Simulation summary

[TASK on r2SCAN+rVV10 geometries] 2H polytype of MoSe2 (P63/mmc) with iodine replacing 6.25% of the selenium (2.0×10²¹ dopant atoms per cm³), layered bulk, periodic dopants (q = 0), undoped r2SCAN+rVV10 cell, w/o SOC (remark: the same calculation in HSE06 missed its lab check): computed band-gap change ΔEg for jellium electron doping of the pure host to the same carrier concentration = -0.021 eV
[HSE06 ΔSCF on r2SCAN geometries] monoclinic hafnium(IV) oxide [P21/c], defect pair of Sr replacing Hf and S replacing O (Sr_Hf–S_O), charge 0, on the O site with 3 Hf at 2.04 to 2.14 Å, atom: Sr with 6 O at 2.26 to 2.48 Å and 1 S at 2.72 Å, part of the defect (remark: such values missed their lab check, which had only other elements): ΔEB(Sr 3d) relative to Sr_Hf (q = -2) = 1.11 eV
[r2SCAN] amorphous phase of In-Ga-Zn-O with 1:1:4 cation stoichiometry, Zn atom (bonded to 4 O; 3.01 Å from the defect) at interstitial H (charge -1; as H on metal; nearest metals Zn at 1.6 Å, Zn at 1.7 Å, In at 2.9 Å, In at 2.9 Å and Zn at 3.0 Å) (remark: not checked against measurements; a learned potential made the glass; usually not the lowest form at this charge; without the cell's charged background, about 0.2 eV higher per unit of positive charge; with the core hole its sign may differ): ΔEB(Zn 1s, initial state) with respect to the pristine-film Zn average = 0.23 eV, defect-induced initial-state shift in the Zn 1s binding energy of the same atom = 0.01 eV
[RPBE on rescaled rev-vdW-DF2 geometries] layer of O adatoms on Al/Co-terminated CoAl(110), 4.4 × 10¹⁴ O atoms/cm² (remark: the same calculation in rev-vdW-DF2 missed its lab check on pure metals): mean adsorption energy per adsorbed O atom with respect to gaseous H2O minus H2, negative = exothermic = -0.65 eV
[a mean-field microkinetic model on rev-vdW-DF2 (worse than guessing on published processes)] thermal ALD of HfN on Hf/N-terminated HfN(100) from Hf(N(CH3)2)4, then H2, then NH3, doses: 10 Pa for 2 s then 100 Pa for 10 s then 100 Pa for 10 s, with 5 s purges (remark: this model missed its lab check; the model lacks some of a nitride's states, so a lack of growth may be false; growth from the precursor alone may be false; the model has no sink for the precursor's carbon, so any that stays limits growth; no growth of HfN; that may be false, as this functional puts deposition too far uphill): net growth per cycle (GPC) of Hf at 100 °C = 0.00 atoms/nm², net growth per cycle (GPC) of N at 100 °C = 0.023 atoms/nm²
[r2SCAN+rVV10] W(NtBu)2(NMe2)2 adsorbed on bare Pt(111), coverage 0.60 per nm², intact: total Bader charge summed over the adsorbate atoms, net of nuclear charge = 0.52 e, change in work function on adsorption (ΔΦ) = -1.81 eV
[rev-vdW-DF2] bare Al(111), ordered monolayer of the phosphonic acid C18H39O3P (R-PO(OH)2 → RPO3H* + ½ H2, R = octadecyl), 4.15 molecules per nm², 2 per cell (remark: not checked against measurements; a thicker slab binds a little more weakly): ΔE_rxn per molecule (vs uncoated surface + gas, negative if favourable) = -3.86 eV, SAM formation energy per area vs the unfunctionalized surface and gas-phase precursor (favorable when negative) = -16.0 eV/nm²
[r2SCAN] amorphous oxide of In and Zn in the atomic ratio 1:2, Zn atom (bonded to 4 O; 2.78 Å from the defect) at interstitial H (charge -1; as H on metal; nearest metals Zn at 1.8 Å, In at 2.0 Å, Zn at 2.8 Å, Zn at 3.0 Å and In at 3.0 Å) (remark: not checked against measurements; a learned potential made the glass; usually not the lowest form at this charge; without the cell's charged background, about 0.2 eV higher per unit of positive charge; with the core hole its sign may differ): ΔEB(Zn 1s, initial state) with respect to the pristine-film Zn average = -0.36 eV, defect-induced initial-state shift in the Zn 1s binding energy of the same atom = -0.11 eV
[binary-encounter-Bethe (BEB) theory on G0W0 levels//ωB97X-D3(BJ)] gaseous SiBr(NMe2)3, name: bromotris(dimethylamino)silane (remark: not checked against measurements): ⟨σ_ion v⟩ for Maxwellian electrons at kT_e = 2 eV = 1.1e-15 m³/s, ⟨σ_ion v⟩ for Maxwellian electrons at kT_e = 3 eV = 8.1e-15 m³/s, ⟨σ_ion v⟩ for Maxwellian electrons at kT_e = 5 eV = 4.8e-14 m³/s, ⟨σ_ion v⟩ for Maxwellian electrons at kT_e = 10 eV = 2.4e-13 m³/s
[r2SCAN] amorphous In-Ga oxide (In:Ga = 1:2), Ga atom (bonded to 5 O; 2.58 Å from the defect) at interstitial H (charge -1; as a hydroxyl; nearest metals Ga at 2.4 Å, Ga at 2.6 Å, In at 2.6 Å, Ga at 2.7 Å and In at 3.0 Å) (remark: such values missed their lab check; a learned potential made the glass; metals trap two of the electrons, and in HSE06 such forms are almost never as stable as charge +1): quadrupole interaction constant C_Q of the ⁷¹Ga nucleus = 24.2 MHz, EFG asymmetry parameter η = 0.53
[PBEsol on HSE06 geometries] cubic diamond (carbon), defect pair of N at a substitutional site and Be at a substitutional site (N_C–Be_C), charge +1, spin 1, about C3v symmetry, nucleus: C with 4 C at 1.53 to 1.55 Å, 2.42 Å from the atom with the most spin, mean of 3 alike: isotropic ¹³C hyperfine coupling constant = 4.17 MHz, dipolar part of the ¹³C hyperfine interaction, (A∥ − A_iso)/2 = 1.87 MHz, N↑ − N↓ in the atom's Voronoi cell = 0.027 electrons
[LAK on r2SCAN geometries] crystalline InGaZnO4 (R3m) at a substitutional Sc doping level of 1.4×10²¹/cm³ (Zn-site fraction 11.1%), Ga and Zn on separate crystal planes, periodically arranged neutral dopants, cell fixed to the undoped r2SCAN one, spin-orbit interaction omitted (remark: not checked against measurements): εF − εc for rigid undoped-host bands at matched electron concentration = 1.309 eV, density of states at the Fermi energy for a rigid-band model of the pristine host with equal electron density = 2.1e+21 per eV per cm³